DFT results

Task: estimate the GFN1-xTB (tight binding) result for In4As3Sb (space group R3m).
Answer: mean atomic volume 29.7 Å3/atom

Task: estimate the PBE+U result for Eu3Fe2O5 (space group C2/m).
Answer: mean atomic volume 14.9 Å3/atom